Simulation summary

At the r2SCAN+D4 level, the orthorhombic ordered Na0.8Li0.2I(100) surface in Immm (thickness t = 4.4 Å) shows an ionization energy of 6.12 eV.

According to PBEsol, the (010) surface of BaAg2VS4 in I222 (3.5 Å film) has an ionization energy of 4.31 eV.

At the HISS level, a (100)-cut slab of Sr2In2O5 (around 14 Å in thickness, indices relative to the ordered structure's axes, outermost Sr exchanged for Ba) shows an ionization energy of 4.46 eV.

At the PBEsol level, the tetragonal AuInTe2(001) surface in I-42m (thickness t = 13.8 Å) shows an ionization energy of 5.56 eV.

According to rev-vdW-DF2, a nanosheet of rhombohedral TeSe2 in R-3m (number of layers: 1) has an ionization energy of 5.70 eV.

At the r2SCAN+D3(BJ) level, a nanosheet of monoclinic ZrSn4S2Se8 in Cm (2-layer stack) shows an ionization energy of 6.20 eV.

At the r2SCAN+D3(BJ) level, a nanosheet of monoclinic ordered In0.5Ga0.5Se0.75Te0.25 in Pm (2-layer stack) (remark: doubtful) shows an ionization energy of 5.55 eV.

At the vdW-DF2 level, a sheet of PbZnSe2 in P63mc (1 layer) (remark: doubtful) shows an ionization energy of 3.21 eV.